Computed values

With r²SCAN, we obtain for the (1 1 0) face of BeSeO₄ (beryllium selenate) in I4̄, tetragonal (remark: may be polar) a γ_surf of 0.92 J/m2.
With r²SCAN, we obtain for the (100) surface of HgGa2O4 in Fd-3m (remark: may be polar) a γ_surf of 1.18 J/m2.
Calculations on the (100) surface of AgCuSe2 in C2/m with r2SCAN+rVV10 yield a γ_surf of 0.41 J/m2.
With r²SCAN, we obtain for the (1 2̄ 1) face of Mn₂Fe₃Cr(PO₄)₆ in P1, triclinic a γ_surf of 0.51 J/m2.
Calculations on the (0 0 1) face of Mg₂AgIn₈ in P4/mmm, tetragonal with r²SCAN yield a γ_surf of 0.48 J/m2.
With r²SCAN, we obtain for the (111) surface of Ti7Ni3 in P4/mmm (no spin) a γ_surf of 2.10 J/m2.
With r²SCAN, we obtain for the (1 1 3) face of CaBe2Ge2-type BaPt₂As₂ a γ_surf of 0.58 J/m2.
Calculations on the (1 1 2) face of Th₃Pd₂Ge₄ in C2/m, monoclinic with r²SCAN yield a γ_surf of 1.11 J/m2.
Calculations on the (0001) surface of PbSiTe3 in P-31m with r2SCAN+rVV10 yield a γ_surf of 0.17 J/m2.
Calculations on the (001) surface of BaNiH4 in Cmcm (no spin) with r²SCAN (remark: perhaps lowered by a distortion) yield a γ_surf of 0.42 J/m2.
Calculations on the (0 0 1) face of Pb₂HfTiO₆ in I4mm, tetragonal with r²SCAN (remark: may be polar) yield a γ_surf of 1.81 J/m2.
Calculations on the (100) surface of CaAs2P in P-1 with r2SCAN+rVV10 yield a γ_surf of 0.55 J/m2.